Simulation summary

At the TASK on r2SCAN geometries level, ZnSe (F-43m) with Na on 6.25% of the Zn sites (1.4×10²¹ cm⁻³) (periodic array of neutral dopants, at the undoped r2SCAN lattice, no spin-orbit coupling) (remark: not checked against measurements) shows a valence-band shift ΔE_v relative to the undoped crystal, aligned at the host cores of 0.115 eV, a fraction of spectral weight preserved at the valence band edge of 93 %, a sodium character of the valence band edge of 0.1 %, an energy shift of the bottom of the conduction band on doping, with the cores of the host atoms lined up of 0.237 eV, a CBM spectral weight of 92 % and an atom-projected weight of Na at the conduction band edge E_C of 0.1 %.
At the LAK on r2SCAN geometries level, CdTe:P (F-43m, N_P = 4.5×10²⁰ cm⁻³, 3.12% of Te sites) (periodically repeated neutral impurity, at the pure host's r2SCAN+rVV10 lattice constants, SOC not included) (remark: not checked against measurements) shows a valence-band shift ΔE_v relative to the undoped crystal, aligned at the host cores of 0.050 eV, a fraction of spectral weight preserved at the valence band edge of 97 %, a phosphorus character of the valence band edge of 3.9 %, an energy shift of the bottom of the conduction band on doping, with the cores of the host atoms lined up of 0.021 eV, a CBM spectral weight of 100 % and an atom-projected weight of P at the conduction band edge E_C of 1.5 %.
At the r2SCAN meta-GGA level, InP (F-43m) with B on 1.56% of the In sites (3.1×10²⁰ cm⁻³) (periodic array of neutral dopants, at the undoped r2SCAN+rVV10 lattice, no spin-orbit coupling) (remark: not checked against measurements) shows a valence-band shift ΔE_v relative to the undoped crystal, aligned at the host cores of -0.001 eV, a fraction of spectral weight preserved at the valence band edge of 97 %, a boron character of the valence band edge of 0.1 %, an energy shift of the bottom of the conduction band on doping, with the cores of the host atoms lined up of -0.092 eV, a CBM spectral weight of 91 % and an atom-projected weight of B at the conduction band edge E_C of 1.7 %.
At the LAK on r2SCAN geometries level, GaP:Ge (F-43m, N_Ge = 7.7×10²⁰ cm⁻³, 3.12% of P sites) (neutral dopants on a regular lattice, r2SCAN cell of the dopant-free crystal, SOC off) (remark: not checked against measurements) shows a valence-band shift ΔE_v relative to the undoped crystal, aligned at the host cores of 0.221 eV, a fraction of spectral weight preserved at the valence band edge of 82 %, a germanium character of the valence band edge of 11 %, an energy shift of the bottom of the conduction band on doping, with the cores of the host atoms lined up of 0.048 eV, a CBM spectral weight of 99 % and an atom-projected weight of Ge at the conduction band edge E_C of 0.6 %.